Simulation summary

According to HSE06, tetragonal La8Sb5Te [I-4, no. 82] has a DOS within ~0.4 eV of EF of 0.797 states/eV per atom. According to BEEF-vdW, a neutral Y-site vacancy in tetragonal YNiSi [I4_1md, no. 109] (30 atoms per supercell) has a DOS within ~0.4 eV of EF of 0.731 states/eV per atom. At the PBEsol level, hexagonal La5Sn3Cl [P6_3/mcm, no. 193] (remark: doubtful: the average over energy may be far from the value at the Fermi level itself, and can even change the other way) shows a DOS within ~0.4 eV of EF of 0.847 states/eV per atom. At the LDA level, tetragonal Mg11InY16Ga4 [I4/mmm, no. 139] shows a DOS within ~0.4 eV of EF of 0.875 states/eV per atom. At the vdW-DF3-opt2 level, a substitutional Ta impurity at the Hf site (4-fold site) in monoclinic Hf2Ti6C5 [Cm, no. 8] (1/4 substitution) shows a DOS within ~0.4 eV of EF of 0.474 states/eV per atom. At the LDA level, As substituting for Ti (11-fold site) in Ti [P6/mmm] (1 in 36) shows a DOS within ~0.4 eV of EF of 1.262 states/eV per atom. At the vdW-DF3-opt1 level, trigonal Pt2S2SeTe [P3m1, no. 156] shows a DOS within ~0.4 eV of EF of 0.265 states/eV per atom. According to r²SCAN, tetragonal LaNiO2 [P4/mmm, no. 123] has a DOS within ~0.4 eV of EF of 0.138 states/eV per atom, a spin polarization ratio near the Fermi energy of 44.66 % and a max. atomic spin moment ms of 0.894 μB. At the mBEEF level, Ca2Co2GeN [Immm] shows a DOS within ~0.4 eV of EF of 0.502 states/eV per atom. At the PBEsol level, orthorhombic LaFeSi2 [Cmcm, no. 63] shows a DOS within ~0.4 eV of EF of 0.625 states/eV per atom. According to MS1, Sr4Ti4O11 [Pmm2] has a DOS within ~0.4 eV of EF of 0.226 states/eV per atom, a spin polarization ratio near the Fermi energy of 30.16 % and a max. atomic spin moment ms of 0.344 μB. According to HSE06, a neutral Rh-on-Ge antisite defect (5-fold site) in tetragonal La2Rh4AlGe3 [P-4m2, no. 115] (30 atoms per supercell) has a DOS within ~0.4 eV of EF of 0.455 states/eV per atom.